{"formula": "pristine Ru(0001)", "case": "reaction Ru(tmm)(CO)3 → C7H5O3Ru* + H* (by C-H scission; Ru(tmm)(CO)3 = tricarbonyl(trimethylenemethane)ruthenium) at a full inhibitor layer of pivalic acid (bound by tBuCOOH → C5H9O2* + ½ H2; 3.8 per nm²), 1.57 nm² slab cell, gas phase at 10 Pa", "xc": "transition-state theory on r2SCAN+rVV10", "remark": "not checked against measurements; assumes that the H is carried off; from a constrained structure, not a true saddle; the inhibitors move aside, over an unknown barrier; the top may be a constrained point on the way into the layer; with estimated vibrations", "log10 of the site-normalised net rate (s⁻¹) at 150 °C, parallel reactions not considered": -15.0, "log10 of the site-normalised net rate (s⁻¹) at 250 °C, parallel reactions not considered": -12.5, "log10 of the site-normalised net rate (s⁻¹) at 350 °C, parallel reactions not considered": -10.7}
{"formula": "SiOCH model surface of methylated a-SiO2 (2.8 Si-CH3/nm², 1.4 OH/nm²)", "case": "reaction PhSH → SPh* + H* (by S-H scission, opening one of the surface's Si-O bonds; PhSH = benzenethiol), 1.45 nm² slab cell, gas phase at 10 Pa", "xc": "transition-state theory on ωB97M-V//r2SCAN+rVV10", "remark": "r2SCAN+rVV10 missed its lab check on sticking probabilities; one patch of a glass that a learned potential made; the saddle may be that of another motion; the slab may have a lower form; with estimated vibrations", "log10 of the site-normalised net rate (s⁻¹) at 150 °C, parallel reactions not considered": -18.4, "log10 of the site-normalised net rate (s⁻¹) at 250 °C, parallel reactions not considered": -15.1, "log10 of the site-normalised net rate (s⁻¹) at 350 °C, parallel reactions not considered": -12.8, "log10 of the site-normalised net rate (s⁻¹) at 450 °C, parallel reactions not considered": -11.2}
{"formula": "bare W(110)", "case": "reaction Ru(tmm)(CO)3 → Ru(tmm)(CO)2* + CO* (Ru(tmm)(CO)3 = tricarbonyl(trimethylenemethane)ruthenium) at a full inhibitor layer of butanethiol (bound by BuSH → C4H9* + S* + ½ H2; 2.7 per nm²), less one molecule per cell,, 1.48 nm² cell, gas at 10 Pa", "xc": "transition-state theory on rev-vdW-DF2//r2SCAN+rVV10", "remark": "not checked against measurements; an unconfirmed saddle; the inhibitors move aside, over an unknown barrier; the product can fall back, so it assumes a further step that takes 1 s; with estimated vibrations", "log10 of the site-normalised net rate (s⁻¹) at 150 °C, parallel reactions not considered": -2.9, "log10 of the site-normalised net rate (s⁻¹) at 250 °C, parallel reactions not considered": -2.5, "log10 of the site-normalised net rate (s⁻¹) at 350 °C, parallel reactions not considered": -2.2}
{"formula": "amorphous Al2O3 with 7.2 OH per nm²", "case": "reaction O-H* + Mo(NtBu)2(NMe2)2 → O-Mo(NtBu)2(NMe2)* + HNMe2 (Mo(NtBu)2(NMe2)2 = bis(tert-butylimido)bis(dimethylamido)molybdenum) at a full inhibitor layer of bis(dimethylamino)dimethylsilane (bound by SiMe2(NMe2)2 + H* → SiC4H12N* + C2H7N; 1.8 per nm²), less one molecule per cell,, 1.11 nm² cell, gas at 10 Pa", "xc": "transition-state theory on optB88-vdW//r2SCAN+rVV10", "remark": "not checked against measurements; crowded by its periodic images; from a constrained structure, not a true saddle; one patch of a glass that a learned potential made; the slab has a lower form; the top may be a constrained point on the way into the layer; with estimated vibrations", "log10 of the site-normalised net rate (s⁻¹) at 150 °C, parallel reactions not considered": 1.8, "log10 of the site-normalised net rate (s⁻¹) at 250 °C, parallel reactions not considered": 2.7, "log10 of the site-normalised net rate (s⁻¹) at 350 °C, parallel reactions not considered": 1.7}
{"formula": "pristine Cu(100)", "case": "reaction BuSH → SH* + C4H9* (BuSH = butanethiol), 1.01 nm² slab cell, gas phase at 10 Pa", "xc": "transition-state theory on rev-vdW-DF2//r2SCAN+rVV10", "remark": "this method missed its lab check on sticking probabilities; the product can fall back, so it assumes a further step that takes 1 s; with estimated vibrations", "log10 of the site-normalised net rate (s⁻¹) at 150 °C, parallel reactions not considered": 0.3, "log10 of the site-normalised net rate (s⁻¹) at 250 °C, parallel reactions not considered": -1.8, "log10 of the site-normalised net rate (s⁻¹) at 350 °C, parallel reactions not considered": -3.7, "log10 of the site-normalised net rate (s⁻¹) at 450 °C, parallel reactions not considered": -5.0}
{"formula": "amorphous Ta2O5 surface bearing 4.7 OH groups per nm²", "case": "reaction HfCl4 → HfCl3* + Cl*, 1.27 nm² slab cell, gas phase at 10 Pa", "xc": "transition-state theory on ωB97M-V//r2SCAN+rVV10", "remark": "r2SCAN+rVV10 missed its lab check on sticking probabilities; an unconfirmed saddle; one patch of a glass that a learned potential made; the product can fall back, so it assumes a further step that takes 1 s; the slab has a lower form; with estimated vibrations", "log10 of the site-normalised net rate (s⁻¹) at 150 °C, parallel reactions not considered": -1.6, "log10 of the site-normalised net rate (s⁻¹) at 250 °C, parallel reactions not considered": -1.5, "log10 of the site-normalised net rate (s⁻¹) at 350 °C, parallel reactions not considered": -1.4, "log10 of the site-normalised net rate (s⁻¹) at 450 °C, parallel reactions not considered": -1.3}
{"formula": "amorphous Si3N4, surface groups: 4.3 NH2/nm² + 4.3 NH/nm²", "case": "reaction N-H* + MoO2Cl2 → N-MoO2Cl* + HCl at a full inhibitor layer of acetylacetone (enol) (bound by Hacac + NH2* → C5H7O2* + NH3; 3.4 per nm²), less one molecule per cell,, 1.16 nm² slab cell, gas phase at 10 Pa", "xc": "transition-state theory on r2SCAN+rVV10", "remark": "not checked against measurements; its edge-sharing tetrahedra may be unusually reactive; one patch of a glass that a learned potential made; the slab has a lower form; with estimated vibrations", "log10 of the site-normalised net rate (s⁻¹) at 250 °C, parallel reactions not considered": -2.4, "log10 of the site-normalised net rate (s⁻¹) at 400 °C, parallel reactions not considered": -2.2, "log10 of the site-normalised net rate (s⁻¹) at 550 °C, parallel reactions not considered": -2.0}
{"formula": "bare TiN(100)", "case": "reaction Ru(EtCp)2 → C14H17Ru* + H* (by C-H scission, on the surface's metal atoms; Ru(EtCp)2 = bis(ethylcyclopentadienyl)ruthenium) at a full inhibitor layer of acetylacetone (enol) (bound by Hacac → C5H7O2* + ½ H2; 3.4 per nm²), less one molecule per cell,, 1.78 nm² cell, gas at 10 Pa", "xc": "transition-state theory on r2SCAN+rVV10", "remark": "not checked against measurements; a product has no bond to the surface, and might desorb; assumes that the H is carried off; its electronic state is in doubt; with estimated vibrations", "log10 of the site-normalised net rate (s⁻¹) at 150 °C, parallel reactions not considered": -15.3, "log10 of the site-normalised net rate (s⁻¹) at 250 °C, parallel reactions not considered": -12.5, "log10 of the site-normalised net rate (s⁻¹) at 350 °C, parallel reactions not considered": -10.6}
{"formula": "amorphous HfO2 with 6.7 OH per nm²", "case": "reaction O-H* + Hf(MeCp)2Me(OMe) → O-Hf(MeCp)2(OMe)* + CH4 (Hf(MeCp)2Me(OMe) = methoxo(methyl)bis(methylcyclopentadienyl)hafnium) at a full inhibitor layer of (dimethylamino)trimethylsilane (bound by SiMe3(NMe2) + H* → SiC3H9* + C2H7N; 2.5 per nm²), 1.19 nm² cell, gas at 10 Pa", "xc": "transition-state theory on optB88-vdW//r2SCAN+rVV10", "remark": "not checked against measurements; a spectator ligand has slipped on or left its metal; a surface atom is drawn up, over an unknown barrier; one patch of a glass that a learned potential made; with estimated vibrations", "log10 of the site-normalised net rate (s⁻¹) at 150 °C, parallel reactions not considered": -21.7, "log10 of the site-normalised net rate (s⁻¹) at 250 °C, parallel reactions not considered": -18.5, "log10 of the site-normalised net rate (s⁻¹) at 350 °C, parallel reactions not considered": -16.3}
{"formula": "hydroxylated m-ZrO2(-111), bridging OH coverage 4.5 nm⁻²", "case": "reaction O-H* + MoO2Br2 → O-MoO2Br* + HBr, 1.33 nm² slab cell, gas phase at 10 Pa", "xc": "transition-state theory on r2SCAN+rVV10", "remark": "this method missed its lab check on sticking probabilities; includes a rearrangement of the surface; the adsorbed molecule has a nearly broken bond; with estimated vibrations", "log10 of the site-normalised net rate (s⁻¹) at 150 °C, parallel reactions not considered": 4.2, "log10 of the site-normalised net rate (s⁻¹) at 250 °C, parallel reactions not considered": 4.1, "log10 of the site-normalised net rate (s⁻¹) at 350 °C, parallel reactions not considered": 4.1, "log10 of the site-normalised net rate (s⁻¹) at 450 °C, parallel reactions not considered": 4.1}
{"formula": "amorphous WO3 with 4.1 OH per nm² (a model of tungsten's native oxide)", "case": "reaction O-H* + Ru(dmbd)(CO)3 → O-Ru(CO)3(dmbd·H)* (Ru(dmbd)(CO)3 = tricarbonyl(2,3-dimethylbutadiene)ruthenium), 1.46 nm² cell, gas at 10 Pa", "xc": "transition-state theory on optB88-vdW//r2SCAN+rVV10", "remark": "r2SCAN+rVV10 missed its lab check on sticking probabilities; a lower path may exist; one patch of a glass that a learned potential made; the product can fall back, so it assumes a further step that takes 1 s", "log10 of the site-normalised net rate (s⁻¹) at 150 °C, parallel reactions not considered": -4.5, "log10 of the site-normalised net rate (s⁻¹) at 250 °C, parallel reactions not considered": -6.5, "log10 of the site-normalised net rate (s⁻¹) at 350 °C, parallel reactions not considered": -7.9, "log10 of the site-normalised net rate (s⁻¹) at 450 °C, parallel reactions not considered": -8.9}
{"formula": "amorphous InGaZnO4 surface bearing 6.9 OH groups per nm²", "case": "reaction Hf(NMe2)4 → Hf(NMe2)3* + NMe2* (Hf(NMe2)4 = tetrakis(dimethylamido)hafnium), 1.16 nm² slab cell, gas phase at 10 Pa", "xc": "transition-state theory on r2SCAN+rVV10", "remark": "this method missed its lab check on sticking probabilities; a lower, reacted state exists; crowded by its periodic images; one patch of a glass that a learned potential made; the product can fall back, so it assumes a further step that takes 1 s; the saddle may be that of another motion; the slab has a lower form; with estimated vibrations", "log10 of the site-normalised net rate (s⁻¹) at 150 °C, parallel reactions not considered": -11.1, "log10 of the site-normalised net rate (s⁻¹) at 250 °C, parallel reactions not considered": -9.0, "log10 of the site-normalised net rate (s⁻¹) at 350 °C, parallel reactions not considered": -7.7, "log10 of the site-normalised net rate (s⁻¹) at 450 °C, parallel reactions not considered": -7.1}